Calculated properties

Compound, Space group, Functional, Volume [Å³ per atom]
trigonal TiSn3S7Te, P3m1, r²SCAN+rVV10, 23
monoclinic MgZn2Te3, Cc, MACE-MPA-0 (machine-learned potential), 31
monoclinic HfTa2Pt2S10, C2/m, DFT-LDA, 19
tetragonal Hf2Pd2GaBi, P-4m2, r²SCAN, 21